With B3LYP-D4/C-PCM, we obtain for the second transition state in the aqueous cleavage of the Ge-H bond of Ge(SiH3)F2-H (a cluster model of SiGe) by F⁻ (3 further explicit waters, etchant at 1 mol/L, associative path; at this point: Ge-O forms, Ge-H breaks and 3 H transfers) a r(Ge–H_leaving) of 1.766 Å, a magnitude of the imaginary wavenumber of 983 cm⁻¹, an incipient Ge–O bond length of 1.888 Å and an attack angle relative to the bond to the leaving group of 89 deg.
With r²SCAN+rVV10, we obtain for Hf0.5Zr0.5O2 in the centrosymmetric, antipolar orthorhombic Pbca structure (+1% biaxial strain relative to the polar phase's (001) plane, lowest-energy orientation for this phase, one Hf16Zr16O64 SQS cell) (remark: not checked against measurements) an energy above the polar Pca2_1 film of -19.2 meV per formula unit.
With RPBE//rev-vdW-DF2, we obtain for cyclo[CCCCHCHCH](ads) on Ir(211) (remark: the same calculation in rev-vdW-DF2 missed its lab check) a formation energy (reference species: CH4(g), H2(g)) of 7.87 eV.
With r²SCAN+rVV10, we obtain for a surface O atom (bonded to H and Si, and to Ga of the adsorbate; donating an H bond to O; 0.1 Å below the adsorbate-free surface's top heavy atom) beside intact adsorbed GaCl3 on α-cristobalite SiO2(101) with 4.9 single silanols per nm² (coverage 0.61 per nm²) a bond distance R(O–H) of 0.98 Å, a bond distance R(O–Si) of 1.68 Å, a surface–adsorbate O–Ga bond length of 2.00 Å and a H···O hydrogen-bond length (as donor) of 2.04 Å.
Calculations on NiSi in Pnma (MnP-type cell with c > a > b, [100] shear loading on (010), otherwise stress-free) with r2SCAN yield a strain along the plane normal under 16.4% shear of 5.7 %, a strain along the plane normal under 17.5% shear of 6.6 %, a strain along the plane normal under 18.4% shear of 7.5 %, a strain along the plane normal under 19.2% shear of 16.1 % and a strain along the plane normal under 21% shear of 16.9 %.
With optB88-vdW//PBE0-D3(BJ), we obtain for the gas-phase reaction Zn(C2H5)(acac) → ZnH(acac) + C2H4 (acac: acetylacetonate) (remark: the same calculation in ωB97M-V missed its lab check on main-group barriers) an enthalpy of activation at 298 K for a single step of 187.6 kJ mol⁻¹.
Calculations on antipolar orthorhombic (Pbca) Hf0.5Zr0.5O2 with Ge on 3.12% of the cation sites and uncompensated vacancies on 3.12% of the O sites (stress-free, one quasi-random Zr16Hf15GeO62 cell) with r2SCAN (remark: not checked against measurements) yield a short lattice constant of the pseudocubic cell of 5.017 Å, a bpc (apc ≤ bpc ≤ cpc) of 5.091 Å and a largest pseudocubic lattice parameter of 5.255 Å.
With r²SCAN on HSE06 geometries, we obtain for Al on N's site in wurtzite AlN in P63mc (charge +3, spin 1/2, about C1 symmetry, nucleus: Al with 2 N at 2.00 to 2.08 Å and 4 Al at 2.31 to 2.61 Å, part of the defect and with the most spin) (remark: this charge is never the stable one) a ²⁷Al nuclear quadrupole coupling constant (NQCC) of 15.8 MHz and a Voronoi atomic spin population ρ of 0.350 electrons.
With ωB97X-D3(BJ), we obtain for gaseous MoCl4(NMe2)⁻ (triplet, anion of: tetrachloro(dimethylamido)molybdenum) a largest chlorine–molybdenum–nitrogen bond angle of 107 deg.
Calculations on a pair of neutral Na and Si atoms in vacuum (lowest potential curve found, separated-atom asymptote set to zero) with scalar-relativistic PBE0 (remark: not checked against measurements) yield an E_int at R = 0.35 Å of 1023.0 eV, an E_int at R = 0.4 Å of 739.1 eV, an E_int at R = 0.45 Å of 556.6 eV, an E_int at R = 0.5 Å of 435.8 eV, an E_int at R = 0.6 Å of 273.1 eV and an E_int at R = 0.7 Å of 158.7 eV.
Calculations on EtSH adsorbed on bare Pd(111) (coverage 0.95 per nm², intact) with rev-vdW-DF2 yield a shortest S-Pd bond length between adsorbate and surface of 2.29 Å.
With r²SCAN ΔSCF on r²SCAN+rVV10 geometries, we obtain for a surface Ti atom (bonded to 5 N, and to N of the adsorbate; 0.1 Å below the adsorbate-free surface's top heavy atom) beside intact adsorbed SiMe3(NMe2) on pristine TiN(100) (surface coverage 0.86 nm⁻²) (remark: its lab check passed, but had no case like this; its calibration, in a metal, may not carry over) a Ti 2p3/2 core-level binding energy relative to EF (calibrated against one experimental peak) of 454.90 eV.
Calculations on gaseous CrF⁻ (quintet, anion of: chromium monofluoride) with ωB97M-V//ωB97X-D3(BJ) yield a quintet → septet electronic energy change ΔEel of 0.37 eV.
With B2GP-PLYP-D3(BJ)//ωB97X-D3(BJ), we obtain for the gas-phase ion-pair formation e⁻ + Si(NH2)(NMe2) → Si(NMe2)⁺ + NH2⁻ + e⁻ (remark: not checked against measurements) a 0 K thermochemical threshold energy of 9.85 eV.
With ωB97M-V//r²SCAN+rVV10, we obtain for (3-dimethylaminopropyl)dimethylindium adsorbed on hydroxylated wurtzite ZnO(10-10), with 3.0 terminal OH, 3.0 bridging OH and 3.0 H2O per nm² (coverage 0.75 × 10¹⁴ cm⁻², molecular state) (remark: not checked against measurements) an Ead (negative values indicate attraction to the surface) of -0.83 eV.
With transition-state theory on r²SCAN+rVV10, we obtain for the reaction O-H* + Hf(OiPr)4 → O-Hf(OiPr)3* + iPrOH (Hf(OiPr)4 = tetraisopropoxohafnium) on wurtzite-structure (B4) CoO(0001) with 5.7 bridging OH per nm², standing in for the native oxide of cobalt (surface cell area 1.40 nm², p = 10 Pa) (remark: not checked against measurements) a kB T² d ln k_des/dT for the gaseous product at 250 °C of 0.49 eV, a log10(A_des / s⁻¹) for the gaseous product at 250 °C of 17.1 and a lg(k_des/s⁻¹) for gaseous product desorption, T = 250 °C of 12.3.
Calculations on gaseous IrH2F2⁺ (triplet, rearranged, cation of: difluorodihydridoiridium) with ωB97X-D3(BJ) yield a minimum Hirshfeld spin population on any H atom of -0.01, a maximum Hirshfeld spin population ρs(H) of 0.00, a minimum Hirshfeld spin population on any F atom of 0.03 and a maximum Hirshfeld spin population ρs(F) of 0.21.
With ωB97M-V//ωB97X-D3(BJ), we obtain for gaseous Mo(MeCp)(CO) (name: carbonyl(methylcyclopentadienyl)molybdenum) (remark: not checked against measurements; a ground state's spin is unsure; spin-contaminated) a vertical first electron affinity of 0.52 eV.
With r2SCAN, we obtain for chlorine incorporated in place of oxygen in a low-density amorphous InGaZnO4 network (mass density 5.53 g/cm³) (where the host O had one 1.87 Å bond to Ga and three bonds to In of 2.11, 2.24 and 2.42 Å) (remark: a learned potential made the glass; not checked against measurements; one site in one model; includes a lasting rearrangement of the glass) a (+1/-1) defect level below the bottom of the conduction band of -0.71 eV.
With a collision-limit estimate on CCSD(T)//PBE0-D3(BJ), we obtain for the gas-phase reaction MoF3(OH)2 → MoF2(OH)2 + F (remark: not checked against measurements) a log10 k∞ (s⁻¹), upper bound, 200 °C of -29.0, a log10 k∞ (s⁻¹), upper bound, 300 °C of -20.8 and a log10 k∞ (s⁻¹), upper bound, 400 °C of -15.1.
Calculations on Si–H bond oxidation by peracetic acid (PAA) in water for the SiH(GeH3)2-H cluster model of SiGe (etchant conc. 1 M, single-step oxidation, 3 added explicit H₂O) with LC-ωPBE-D3(BJ)/SMD//B3LYP-D4 (remark: this method missed its lab check) yield a reactant-complex free energy at 25 °C, referenced to the free reactants of 20.9 kJ mol⁻¹, a transition-state free energy at 25 °C referenced to infinitely separated reactants (Si–O and H–O bonds formed, Si–H and O–O bonds broken, 2 H transferred) of 163.9 kJ mol⁻¹ and a G_rel of the product complex (25 °C, reference: infinitely separated reactants) of -390.5 kJ mol⁻¹.
With LAK with a full core hole on r²SCAN geometries, we obtain for an O atom (neighbours Zn at 1.95 Å (which has 5 O), In at 2.04 Å (5 O), In at 2.12 Å (6 O); 2.78 Å from the defect) at an O vacancy (charge 0; the missing O was bonded to 4 In; nearest metals In at 2.2 Å, In at 2.2 Å, In at 2.4 Å, In at 2.4 Å and In at 3.1 Å) in amorphous mixed oxide of indium, gallium and zinc in the atomic proportions 4:2:3 (broadened by 1 eV, energy scale aligned to the experimental peak of ZnO) (remark: such values missed their lab check; a learned potential made the glass) an O K-edge absorption onset at a cross section of 0.25 Mb of 530.77 eV, a spectral centroid Ec of the oxygen K-edge absorption in the range 528 to 548 eV of 538.47 eV, an E_peak (O K-edge XAS, peak 1 of 4) of 533.4 eV, an O K-edge photoabsorption peak location (no. 2 of 4) of 536.0 eV, an E_peak (O K-edge absorption, peak 3 of 4) of 539.0 eV and a location of the 4th of 4 maxima in the O K-edge absorption cross-section of 543.3 eV.
Calculations on TiCl4 adsorbed on a full inhibitor layer of acetic acid (bound by AcOH + NH2* → C2H3O2* + NH3; 4.3 per nm²) on amorphous Si3N4 with 4.3×10¹⁴ cm⁻² NH2 and 4.3×10¹⁴ cm⁻² NH (cell footprint 1.16 nm²) with transition-state theory on HSE06-D3(BJ)//r²SCAN+rVV10 (remark: not checked against measurements; one patch of a glass that a learned potential made; the slab has a lower form; with estimated vibrations) yield an Arrhenius parameter Ea of molecular desorption at 250 °C of 1.18 eV, a log10 of the rate coefficient for molecular desorption in s⁻¹ at 150 °C of 3.6, a log10 of the rate coefficient for molecular desorption in s⁻¹ at 250 °C of 6.3 and a log10 of the rate coefficient for molecular desorption in s⁻¹ at 350 °C of 8.1.
With RPBE on r²SCAN+rVV10 geometries, we obtain for one iron atom on an unsupported 1H-WSe2 monolayer with a pair of selenium vacancies stacked directly above one another in the two faces (remark: not checked against measurements; assumes that the spin changes freely; leaving the opening costs more) a cross-layer diffusion barrier starting at the landing site of 1.84 eV.
With B2GP-PLYP-D3(BJ)//ωB97X-D3(BJ), we obtain for the gas-phase DI channel e⁻ + OsOCl4 → 2e⁻ + OsCl4⁺ + O (remark: not checked against measurements) a 0 K thermochemical threshold energy of 13.88 eV.
With HSE06 on r²SCAN geometries, we obtain for an In atom (bonded to 6 O; 2.56 Å from the defect) at interstitial H (charge -1; as a hydroxyl; nearest metals In at 2.3 Å, Zn at 2.4 Å, In at 2.6 Å, In at 2.7 Å and In at 3.4 Å) in amorphous mixed oxide of indium, gallium and zinc in the atomic proportions 4:1:1 (remark: such values missed their lab check, which had only other elements; a learned potential made the glass; it may ionize in a larger cell; metals trap two of the electrons, and in HSE06 such forms are almost never as stable as charge +1; includes a lasting rearrangement of the glass; the sign means little, as η is near 1) a C_Q (e²qQ/h) of ¹¹⁵In of 247 MHz.
Calculations on the reaction Mo(CO)6 → Mo(CO)5* + CO* (with further changes of bonds) on bare C54-TiSi2(001) (1.57 nm² cell, gas at 10 Pa) with transition-state theory on r²SCAN+rVV10 (remark: this method missed its lab check on sticking probabilities; other bonds change too; the slab has a lower form) yield a common logarithm of the rate coefficient for the reverse process (per second) at 250 °C of 5.6.
With r²SCAN+rVV10//rev-vdW-DF2, we obtain for RuO(CH2CHCHCH2)(a) → RuO(a) + CH2CHCHCH2(a) on the ruthenium (0001) surface (remark: the same calculation in rev-vdW-DF2 missed its lab check) an Ea from the adsorbed reactant of 0.71 eV.
With HSE06, we obtain for a selenium substitutional adjacent to a selenium substitutional in diamond cubic Si (total spin moment of 1 μB in the +1 charge state and 0 μB in the 0 charge state) (remark: depends on the cell's size) a (+1/0) defect level above the top of the valence band of 1.00 eV and a (+1/0) defect level below the bottom of the conduction band of 0.14 eV.
Calculations on a vanadium substitutional in Cu in Fm-3m with RPBE + defect scattering theory (remark: the functionals differ widely) yield a Δρ0/c in the dilute limit of 10.8 μΩ cm per at.%.
With transition-state theory on rev-vdW-DF2//r²SCAN+rVV10, we obtain for HfCl4 adsorbed on a full inhibitor layer of dichlorodimethylsilane (bound by SiMe2Cl2 → SiC2H6* + 2 Cl*; 2.0 per nm²) on clean (110) facet of W (cell footprint 1.48 nm²) (remark: not checked against measurements; the inhibitors move aside, over an unknown barrier; with estimated vibrations) an Arrhenius parameter Ea of molecular desorption at 250 °C of 0.88 eV, a log10 of the rate coefficient for molecular desorption in s⁻¹ at 150 °C of 7.8, a log10 of the rate coefficient for molecular desorption in s⁻¹ at 250 °C of 9.9 and a log10 of the rate coefficient for molecular desorption in s⁻¹ at 350 °C of 11.2.
With transition-state theory with Eckart tunneling on PW6B95-D3(BJ)//ωB97X-D3(BJ), we obtain for the gas-phase silylation Ga(CH3)3 + SiHCl3 → Ga(SiCl3)(CH3)2 + CH4 (remark: not checked against measurements) a decadic logarithm of the reaction rate constant in cm³ per molecule per second at 100 °C in the high-pressure limit of -31.4, a decadic logarithm of the reaction rate constant in cm³ per molecule per second at 200 °C in the high-pressure limit of -28.0, a decadic logarithm of the reaction rate constant in cm³ per molecule per second at 300 °C in the high-pressure limit of -25.6 and a decadic logarithm of the reaction rate constant in cm³ per molecule per second at 400 °C in the high-pressure limit of -23.9.